{"compound": "3C-carborundum", "system": "C interstitial, net spin 0 μB at charge +2 and 1 μB at charge +1", "method": "HISS + one-dimensional multiphonon theory with HSE06 coupling", "remark": "the carrier changes its orbital on the way; such values missed their lab check badly, and real capture can be far faster", "direct multiphonon-emission cross section for valence-band hole capture at 300 K, q = +1 [cm²]": 1e-19}
{"compound": "ZnTe (zinc telluride)", "space_group": "F-43m, no. 216", "system": "complex of the H interstitial and the H interstitial, charge 0, nearly D2d symmetry, local vibrational mode: the 4th highest of 4, a hindered rotation of H2, far from harmonic, degenerate, in a phonon gap", "method": "DFT-r2SCAN", "remark": "its lab check passed, but had no case like this", "harmonic frequency [cm^-1]": 154}
{"compound": "the gas-phase dissociative ionization e⁻ + AlMe2(hmds) → AlMe(hmds) + CH3⁺ + 2 e⁻", "system": "hmds: bis(trimethylsilyl)amido", "method": "r2SCAN-D4//ωB97X-D3(BJ)", "remark": "not checked against measurements", "0 K thermochemical threshold energy [eV]": 13.46}
{"compound": "H interstitial in amorphous In-Ga-Sn-O (In:Ga:Sn = 4:1:1)", "system": "mean over O sites bonded to 2 In + 1 Sn", "method": "DFT-r2SCAN", "remark": "a learned potential made the glass; not checked against measurements", "energy referenced to the average over O sites, charge +1 [eV]": -0.24}
{"compound": "(101)-oriented alpha-cristobalite SiO2 with 4.9 Q3 Si-OH surface sites per nm²", "system": "band of the Si-O stretch of OH bonded to Si (mixed with the motion of the slab's own bonds; 2 modes per cell) at the reacting site after the step O-H* + SiH2I2 → O-SiH2I* + HI, 1.6 nm² cell", "method": "r2SCAN+rVV10", "remark": "such values missed their lab check in r2SCAN+rVV10; the product may have lower forms", "harmonic vibrational frequency (intensity-weighted average) [cm^-1]": 949, "ω_harm (D in place of H) [cm^-1]": 925}
{"compound": "unsaturated bond on a Si atom bonded to three C atoms, close to the interface of SiO2 on the polar faces of 4H-SiC, model 3", "system": "0.6 Å into the 4H-SiC from interface 1, the Si face, (0001), of 4H-SiC against SiO2, total charge 0, reaction: Si-H → bare Si + H on a nearby anion", "method": "DFT-r2SCAN", "remark": "one path at one site in one model; only H's modes are counted, with one too many at the saddle; the same calculation in HSE06 missed its lab check", "forward-barrier shift from zero-point motion with hydrogen [eV]": -0.080, "zero-point energy contribution to the forward reaction barrier for deuterium [eV]": -0.057, "ZPE(transition state) − ZPE(final state) for hydrogen [eV]": -0.125, "ZPE(transition state) − ZPE(final state) for deuterium [eV]": -0.089, "ZPE correction to ΔE_rxn with ordinary hydrogen (protium) [eV]": 0.045, "ΔZPE of reaction for D [eV]": 0.032}
{"compound": "Zn2SiO4 (amorphous)", "system": "reaction Zn-O + H2 → Zn-H + H-O of one molecule with one Zn-O bond, at one 2.07 Å bond picked as typical, with the attacked Zn bonded to 5 O, and the leaving O to 1 Si and 3 Zn at angles of 96°, 117° and 121° to the bond, at the transition state", "method": "r2SCAN+rVV10", "remark": "a learned potential made the glass; reducing the cations instead may be far more favourable; a higher saddle may lie on the way", "imaginary-mode wavenumber with the rest of the host held rigid [cm^-1]": 230, "leaving-group distance d(Zn–O_lg) at the attacked Zn [angstrom]": 3.07, "distance between the attacked Zn and the attacking H of the molecule [angstrom]": 1.60, "internuclear distance r between the attacking and transferred H atoms of the molecule [angstrom]": 1.74, "d(O_leaving–H_transferred) [angstrom]": 0.98}
{"compound": "the reaction CH3CH(CH3)CH3* → CH3CH(CH2)CH3* + H* on Al/Cu-terminated θ-CuAl2(101)", "method": "r2SCAN+rVV10//rev-vdW-DF2", "remark": "the same calculation in rev-vdW-DF2 missed its lab check", "Ea from the adsorbed reactant [eV]": 1.52, "transition-state energy relative to the gas-phase reactant [eV]": 1.18}
{"compound": "TaBr5* dissociation into TaBr4* and Br* on Si-terminated TaSi2(10-12) with 6.5 preadsorbed I atoms per nm²", "system": "1.53 nm² cell", "method": "harmonic transition-state theory on r2SCAN+rVV10//rev-vdW-DF2", "remark": "the same calculation in rev-vdW-DF2 missed its lab check on clean surfaces' barriers; the surface itself rearranges; an adsorbed state may be short-lived; the layer rearranges into a higher form than its reference, and a lower one may exist; the search may have missed a lower arrangement of the layer; only an estimate, as no saddle converged; may be too fast, as any rise to the separated fragments isn't counted", "log10(kf/s⁻¹) at 200 °C": -3.5, "log10(kf/s⁻¹) at 300 °C": -0.6, "log10(kf/s⁻¹) at 400 °C": 1.4}
{"compound": "antiferrodistortive strontium titanium oxide", "system": "Os substitutional on Ti, charge +2, spin 1, about C1 symmetry, nucleus: Sr with 12 O at 2.66 to 2.88 Å, 3.42 Å from the atom with the most spin, mean of 2 alike", "method": "r2SCAN on HSE06 geometries", "remark": "some of the distortion may be the host's own; the isotropic part lacks core polarization", "isotropic ⁸⁷Sr hyperfine coupling constant [MHz]": -0.91, "axial hyperfine constant b(⁸⁷Sr) (with A∥ = a + 2b) [MHz]": -0.11}
{"compound": "w-aluminium nitride", "system": "complex of a N monovacancy and a B substitutional on Al, net spin 1 μB at charge 0 and 0 μB at charge -1", "method": "HISS", "remark": "a lower electronic state was found; such values missed their lab check", "reorganization energy in charge state 0, from the optimized geometry of charge state -1 [eV]": 1.86, "reorganization energy in charge state -1, from the optimized geometry of charge state 0 [eV]": 1.56}
{"compound": "AlGaSb2", "space_group": "P-4m2, no. 115", "system": "Hf substitutional on Ga, an ordered alloy", "method": "DFT-HSE06", "d_min(Hf–Sb), q = +1 [angstrom]": 2.78, "off-centre displacement of the Hf atom at charge +1 [angstrom]": 0.04, "d_min(Hf–Sb), q = 0 [angstrom]": 2.79, "off-centre displacement of the Hf atom at charge 0 [angstrom]": 0.04}
{"compound": "the gas-phase ligand exchange WBr5 + AlH(CH3)2 → WHBr4 + Al(CH3)2Br", "method": "ωB97X-D3(BJ)", "r(W–H) for the bond formed in the first product [angstrom]": 1.67, "MBO of the newly formed W–H bond in product 1": 0.91, "W Hirshfeld charge (first product) [e]": 0.38, "d(Al–Br) of the new bond in the second product [angstrom]": 2.27, "Mayer bond order (MBO) of the newly formed Al–Br bond in the second product": 1.12, "charge on the aluminum centre in the second product by Hirshfeld partitioning [e]": 0.55}
{"compound": "HfZrO4 (hafnium zirconate)", "space_group": "Cmmm, no. 65", "system": "Re substitutional on Hf", "method": "G0W0 from r2SCAN + r2SCAN relaxation energies", "remark": "spin-orbit coupling matters here, and is left out; less sure for a partly filled d or f shell; the carriers may be the host's own; a charge may not be stable; the host's gap may be too narrow; not converged with the cell's size; not checked against measurements", "E(−2/−3) - E_VBM [eV]": 5.24}
{"compound": "the aqueous cleavage of the In-P bond of In(OH)2(H2O)-PH2 (a cluster model of InP) by HBr", "system": "3 further explicit waters, etchant at 1 mol/L, its parts already together, a path on which the metal first binds the new group", "method": "ωB97M-V/SMD//B3LYP-D4", "remark": "this method missed its lab check; the metal has fewer neighbors than in many solids, so may react far more easily than its film; the metal may hold too few waters; ωB97M-V's barriers on metals are below measured ones", "gas-phase ΔEel part of the activation Gibbs energy at 25 °C [kJ mol⁻¹]": 112.6, "continuum solvation component of the Gibbs free energy barrier at 25 °C [kJ mol⁻¹]": -12.6, "thermal enthalpy contribution to the Gibbs free energy of activation at 25 °C [kJ mol⁻¹]": -5.0, "-TΔS term in the Gibbs free energy barrier at 25 °C [kJ mol⁻¹]": 10.8}
{"compound": "cubic BAs", "space_group": "F-43m", "system": "interstitial H, charge -1, C3v symmetry, local vibrational mode: the highest of 4, mainly a stretch of B-H", "method": "DFT-r2SCAN", "mode kinetic energy fraction on the defect H": 0.94, "fractional contribution to the mode kinetic energy from a B neighbour 1.20 Å away from the H of the defect": 0.06, "displacement angle θ relative to ⟨111⟩ (defect H) [degrees]": 0}
{"compound": "displacement of one H2O from [Co(C2H3O2)(H2O)5]²⁺(aq) by C2H3O2⁻(aq) to form [Co(C2H3O2)2(H2O)4]⁺(aq)", "system": "ligand, in any protonation state: acetate", "method": "PBE0-D3(BJ)/SMD//B3LYP-D4 with no outer waters", "remark": "the same calculation in ωB97M-V/SMD missed its lab check; the method's mean absolute error on like measurements is 10.0 log units", "log10 K_assoc at T = 25 °C": 14.5}
{"compound": "amorphous In-Zn oxide (In:Zn = 5:1)", "system": "In atom (neighbours O at 2.10, 2.11, 2.20 and 2.21 Å; H at 1.83 Å; nearest metal Zn at 3.18 Å; 1.83 Å from the defect) at two interstitial H from a split H2 (charge 0; as one H on metal and a hydroxyl; the metals nearest to either H are In at 1.8 Å, Zn at 2.3 Å, Zn at 2.4 Å, In at 2.8 Å and In at 2.8 Å)", "method": "LAK ΔSCF on r2SCAN geometries", "remark": "not checked against measurements; a learned potential made the glass", "indium 3d core-level binding energy minus its mean value in the film without defects [eV]": -0.44}
{"compound": "CH2NH2 adsorbed on RuAl(110) exposing both Al and Ru atoms", "method": "rev-vdW-DF2", "remark": "this method missed its lab check", "ΔEf (vs. CH4(g), NH3(g), H2(g)) [eV]": 0.28}
{"compound": "zincblende gallium monoarsenide", "space_group": "F-43m, no. 216", "system": "complex of an As monovacancy and a N substitutional on As, charge +3, atom: As with 4 Ga at 2.45 to 2.51 Å, 3.9 Å from the defect", "method": "r2SCAN ΔSCF", "remark": "such values missed their lab check; one k-point can split like atoms by about 0.3 eV", "As 3d core-level binding energy shift from the defect-free crystal [eV]": 0.78, "As 3d initial-state CLS vs. defect-free bulk [eV]": 0.82, "ΔEB(As 3d) due to final-state effects (vs. the pristine host) [eV]": -0.04}
{"compound": "amorphous In-Ga-Zn oxide (In:Ga:Zn = 3:1:1)", "system": "In atom (bonded to 5 O; 3.84 Å from the defect) at an O vacancy (charge +2; the missing O was bonded to 3 In; nearest metals In at 2.2 Å, In at 2.5 Å, In at 3.1 Å, Ga at 3.5 Å and In at 3.5 Å)", "method": "LAK on r2SCAN geometries", "remark": "such values missed their lab check, which had only other elements; a learned potential made the glass", "C_Q (e²qQ/h) of ¹¹⁵In [MHz]": -248}
{"compound": "polar orthorhombic (Pca21) HfO2 with Y on 6.25% of the cation sites and Ta on 6.25% of the cation sites", "system": "(001) film at +2% biaxial strain, one quasi-random Hf28Y2Ta2O64 cell, uniform polarization reversal with oxygen crossing the cation planes, through Pbcm", "method": "DFT-r2SCAN", "remark": "the same calculation in r2SCAN+rVV10 missed its lab check; real films switch at far lower fields", "intrinsic coercive field from the maximum slope of the switching path, forward [MV/cm]": 17.9, "intrinsic coercive field from the maximum slope of the switching path, backward [MV/cm]": 18.0}
{"compound": "the gas-phase dissociation PtMe2(PMe3)⁻ → PtMe(PMe3) + CH3⁻", "method": "ωB97M-V//ωB97X-D3(BJ)", "remark": "not checked against measurements", "energy of dissociation at 0 K [eV]": 2.63}
{"compound": "bare anatase TiO2(001)", "system": "recoil ejection of O from the surface, kick along the outward normal to the O atom, which has 2 O-Ti bonds to the surface and lies 0.01 Å below the highest atom, 1.28 nm² cell at 0 K, one trajectory after a recoil of 10.17 eV", "method": "r2SCAN molecular dynamics", "local moment μ_O (within atomic spheres, t = 4.93 fs) [μ_B]": 0.00, "local moment μ_O (within atomic spheres, t = 10.32 fs) [μ_B]": 0.00, "local moment μ_O (within atomic spheres, t = 15.59 fs) [μ_B]": 0.00, "local moment μ_O (within atomic spheres, t = 23.34 fs) [μ_B]": 0.91, "local moment μ_O (within atomic spheres, t = 32.7 fs) [μ_B]": 1.08, "local moment μ_O (within atomic spheres, t = 43.88 fs) [μ_B]": 1.22}
{"compound": "bare, unpassivated NiSi(010) (space group No. 62, Pnma setting, b shortest)", "system": "Cl atom (bonded to Ga, and to Ni of the surface) of intact adsorbed GaCl3, coverage 0.89 per nm²", "method": "PBEsol ΔSCF on r2SCAN+rVV10 geometries", "remark": "its lab check passed, but had no case like this; the thin slab distorts; the surface is metastable, as it has a lower form; partly dissociated, with a bond stretched by over 18%; at best metastable, as a reacted form is lower", "Cl 2p3/2 core-level binding energy (CLBE, Fermi-level reference, aligned to one measured peak) [eV]": 198.60}
{"compound": "amorphous Ga-Zn oxide (Ga:Zn = 2:1)", "system": "O atom (bonded to 2 Ga and 1 Zn; 3.67 Å from the defect) at an O vacancy holding two H (charge +2; as one H on metal and a hydroxyl; the missing O was bonded to 2 Ga and 1 Zn; nearest metals Ga at 1.8 Å, Ga at 1.9 Å, Zn at 3.2 Å, Ga at 3.4 Å and Ga at 3.5 Å)", "method": "LAK on r2SCAN geometries", "remark": "such values missed their lab check; a learned potential made the glass", "¹⁷O QCC (C_Q) [MHz]": 4.85}
{"compound": "gold interstitial in amorphous ZrB2", "system": "relaxed from the largest voids, mean over sites", "method": "DFT-r2SCAN", "remark": "this method missed its lab check; a learned potential made the glass; some hops end in hardly any well; single hops understate the barrier to diffusion", "lowest hopping barrier (single jump) [eV]": 2.19, "solution energy at the easiest hop's saddle against bulk Au [eV]": 3.09}
{"compound": "Rh(CH2CHCH2)(CO)2* on O-precovered Rh(211), 7.5 O nm⁻²", "system": "1.07 nm² cell", "method": "rev-vdW-DF2", "remark": "the layer rearranges into a higher form than its reference, and a lower one may exist", "shortest Rh_ads–Rh_surf distance [angstrom]": 2.66, "shortest C-Rh distance (adsorbate C, surface Rh) [angstrom]": 2.03, "longest Rh–C bond in the adsorbed species [angstrom]": 2.26, "max. C-C bond length (adsorbate) [angstrom]": 1.46, "carbon–oxygen bond length in the adsorbate [angstrom]": 1.18}
{"compound": "m-phase HfO2 (P21/c) containing calcium at 6.25% and tantalum at 12.5% of all cations", "system": "stress-free, one quasi-random Hf26Ta4Ca2O64 cell", "method": "r2SCAN+rVV10", "mean Born dynamical charge of Ta [e]": 6.09, "mean Born dynamical charge of Hf [e]": 5.17, "mean Born dynamical charge of Ca [e]": 2.55, "mean Born dynamical charge of O [e]": -2.56}
{"compound": "a single Al adatom at a close-packed step of Ni(100)", "method": "transition-state theory on r2SCAN+rVV10 with RPBE's prefactor", "remark": "this method missed its lab check on barriers", "hop frequency per pathway along the bottom of the step at 25 °C [s⁻¹]": 38000, "hop frequency per pathway along the bottom of the step at 100 °C [s⁻¹]": 1.6e+06, "hop frequency per pathway along the bottom of the step at 250 °C [s⁻¹]": 1.2e+08, "hop frequency per pathway along the bottom of the step at 400 °C [s⁻¹]": 1.3e+09}
{"compound": "CoH adsorbed on CoSi2(110) exposing both Co and Si atoms", "method": "optB88-vdW//rev-vdW-DF2", "remark": "the same calculation in rev-vdW-DF2 missed its lab check", "E_f relative to Co(s) and H2(g) [eV]": -1.15}
{"compound": "indium gallium oxide (amorphous, 1 In per 1 Ga)", "system": "O atom (bonded to 2 In and 1 Ga; to 1 In and 2 Ga without the defect; 2.62 Å from the defect) at interstitial H (charge +1; as a hydroxyl; nearest metals In at 2.5 Å, In at 2.6 Å, In at 2.7 Å, Ga at 2.8 Å and Ga at 2.8 Å)", "method": "LAK on r2SCAN geometries", "remark": "such values missed their lab check; a learned potential made the glass; includes a lasting rearrangement of the glass", "¹⁷O QCC (C_Q) [MHz]": 4.78}